DFT results

sinoite (Si2N2O), nitrogen-on-oxygen antisite defect, charge +1, spin 1, about Cs symmetry, nucleus: Si with 4 N at 1.69 to 1.77 Å, 1.77 Å from the atom with the most spin, mean of 2 alike by PBEsol on HSE06 geometries (remark: HSE06, which gave the structure, may spread the hole too far) -> net spin within the atom's Voronoi cell -0.007 electrons